Calculated properties

Crystal; Symmetry; Functional; Result
OsO2; P42/mnm; phonons alone in PBEsol, at 300 K; electron MFP at 300 K 6.8 nm
rhombohedral HgHfO3; R-3c; r2SCAN meta-GGA; formation energy -2.37 eV atom⁻¹